DFT results

chalcopyrite silver gallium selenide, +0.75% shear strain between [110] and [001] by LDA (remark: doubtful: the gap is so narrow that the bands may be inverted) → directionally averaged hole effective mass (harmonic mean) 0.093 m_0
lithium tetraselenophosphate (Li3PSe4) (Pmn2_1, no. 31), -2.4% biaxial strain in the (010) plane by PET-MAD-S 1.6+D3(BJ) (machine-learned potential) → mean atomic volume 21.9 Å3/atom
Fe13Ge3 (Pm-3m, no. 221), +1.5% uniaxial strain along [110], other dimensions held by r2SCAN → net spin moment 2.11 Bohr magnetons per atom
Rb2MgF2I2 (I4/mmm) by PBEsol → polycrystalline shear modulus in the Voigt-Reuss-Hill approximation 9.04 GPa, Young's modulus (Voigt–Reuss–Hill average) 23.46 GPa, elastic stiffness constant C11 35.81 GPa, elastic stiffness constant C12 33.52 GPa, elastic stiffness constant C13 7.13 GPa
Ca3CdZn2N2As2 (Pm, no. 6) by r2SCAN → median optical excitation energy 3.857 eV
C20H19NO4 (P-1, no. 2) by HSE06+D3(BJ) → calculated electronic band gap 2.65 eV
Ta2NbW5 (Cmmm) by WC (remark: doubtful: it includes the strain energy of another functional's geometry) → energy relative to the I4/mmm ordering 6.507 meV atom⁻¹
Al8PAs5Sb2 (R3m, no. 160), +1% biaxial strain in the (11-20) plane by PET-OMat-S (machine-learned potential) → mean atomic volume 25.1 Å3/atom